Computed values

Compound & Space group & System & Method & Remark & Result & experiment \\
\hline
ordered HfTa$_{0.5}$Nb$_{0.5}$C$_{2}$ & R$\bar{3}$m & neutral Hf vacancy, relative to the pure elements, supercell of 32 atoms & PBEsol & - & formation energy 6.92 eV & - \\
ordered K$_{0.5}$Na$_{0.5}$InI$_{2}$ & P2/m & neutral antisite In on the Na sublattice, 32-site supercell & rMS-RPBEl & - & calculated widest gap near the Fermi level 2.528 eV; calculated gap between filled and empty levels 2.528 eV & - \\
AgBO$_{2}$ & I$\bar{4}$2d & S on the O site, site fraction 1/16 & GW (G0W0@HSE06) & - & calculated widest gap near the Fermi level 2.594 eV; calculated gap between filled and empty levels 2.594 eV & - \\
WNiO$_{4}$(001) surface & P2$_{1}$/c & d$_{slab}$ = 10.0 Å & PBEsol+U & - & largest spin moment on one atom 1.728 μB & - \\
GaAl$_{9}$Mn$_{3}$ & Cc & far configuration & HISS & - & density of states within about 0.4 eV of the Fermi level 0.302 states/eV per atom; spin polarisation near the Fermi level -2.66 %; net spin moment of the cell 17.36 μB; largest spin moment on one atom 3.389 μB & - \\
LiLa2FeO6 & R-3 & Si substituting for Li, 1 in 4 & SCAN+rVV10 & not the ground state & calculated widest gap near the Fermi level 0.851 eV; calculated gap between filled and empty levels 0.851 eV & - \\
ZnPt$_{2}$RhO$_{6}$ & Cmmm & Au on the Pt site, site fraction 1/6 & r²SCAN & - & density of states within about 0.4 eV of the Fermi level 0.270 states/eV per atom; spin polarisation near the Fermi level -7.55 % & - \\
B2 RuV & Pm$\bar{3}$m & Mo on the Ru site, site fraction 1/16 & PBEsol & - & density of states within about 0.4 eV of the Fermi level 1.379 states/eV per atom & - \\
OI-HfO$_{2}$ & - & - & HISS+SOC & - & calculated band gap 6.84 eV & HfO2 (phase not stated): band gap = 5.5 eV \\
CdHfTiO5 & Cmc21 & - & HSE06 & - & onset of strong absorption (10 per μm) 4.926 eV; reflectance at 589 nm 11.82 %; refractive index at 589 nm 2.048; extinction coefficient at 589 nm 0.000; refractive index at 193 nm 2.124; extinction coefficient at 193 nm 0.688 & - \\
Hf5Si3 & P63/mcm & Ru substituting for Si, 1 in 12 & optPBE-vdW & - & density of states within about 0.4 eV of the Fermi level 0.619 states/eV per atom & - \\
VTi$_{2}$B$_{2}$ & P4/mbm & neutral He interstitial, relative to the pure elements, supercell of 30 atoms & LAK & doubtful: it includes the strain energy of another functional's geometry & formation energy 3.17 eV & - \\
hexagonal GeSb$_{4}$Te$_{7}$ & - & P on the Sb site (site 2 of 2), site fraction 1/12 & r2SCAN50 & - & calculated widest gap near the Fermi level 1.839 eV; calculated gap between filled and empty levels 1.839 eV & GeSb4Te7 (amorphous): optical gap = 0.5 eV (film, optical transmission) \\
Hf$_{3}$Si & Pm$\bar{3}$m & - & HSE06 & - & calculated band gap 0.00 eV & - \\
VTi$_{3}$C$_{3}$(001) surface & Cmcm & d$_{slab}$ = 10.8 Å & PBEsol & - & calculated band gap 0.00 eV & - \\
AlIn$_{5}$ & Fmmm & Ge on the Al site, site fraction 1/4 & r²SCAN & - & density of states within about 0.4 eV of the Fermi level 0.417 states/eV per atom & - \\